Compound  Case  Functional  Transition-state interatomic distance of the H–As bond made in the reaction [Å]  Transition-state interatomic distance of the O–In bond made in the reaction [Å]  R(H-O) in the transition-state geometry, bond broken [Å]  Lower bound on the imaginary frequency of the transition state [cm⁻¹]
clean InAs(110)  reaction H2O → OH* + H* (dissociative adsorption), 1.57 nm² supercell  r2SCAN+rVV10  1.65  2.08  1.56  492